Calculated properties

r2SCAN meta-GGA gives Rh8Al5Ga3 (R3) an energy relative to the P1 order with 58% unlike pairs of -0.786 meV/atom.
SevenNet-0 (machine-learned potential) gives Hf4MgN2Te (P-6m2) a formation energy of -1.04 eV/atom.